Calculated properties

Compound, Symmetry, System, Theory, Result
LiInTe2 (lithium indium ditelluride), I-42d, in the LiGaTe2 lattice, GGA-PBE, average electron effective mass 0.21 mₑ
GeSiO4, P6_3mc, -, r²SCAN, cell volume per atom 19 Å³/atom